DFT results

[r2SCAN meta-GGA] La₃Pd₄Zn₄ [No. 71], (001) surface plane, outermost layer LaPd₂, subsurface La: work function = 3.45 eV
[r2SCAN meta-GGA] dolerophanite (Cu₂O(SO₄)), (101̄) surface plane, outermost layer O, subsurface O and Cu: change in distance of the outermost O atoms from the slab midplane on relaxation = 0.00 angstrom
[r²SCAN+rVV10 with HSE06 band edges] CaSn₂F₆ [No. 2], indium atom occupying a tin lattice site, crystallographic site 2i, (x, y, z) = (0.49, 0.24, 0.13): zero-phonon energy for electron capture at a centre of charge 0 = 2.53 eV, relaxation energy E_rel (electron capture, initial charge 0) = 1.23 eV, avg. phonon energy (e⁻ capture at q = 0) = 38 meV, lower bound on the electron–phonon coupling strength (Huang–Rhys S) for electron capture at defect charge 0 = 32.4, classical barrier for nonradiative electron capture in the 0 charge state = 0.35 eV, photoluminescence peak energy for radiative recombination of a conduction-band electron with the defect in charge state 0 = 1.30 eV
[r2SCAN meta-GGA] LaZnIn₅ [No. 123], (001) surface plane, outermost layer 2 In, subsurface Zn: work function = 4.27 eV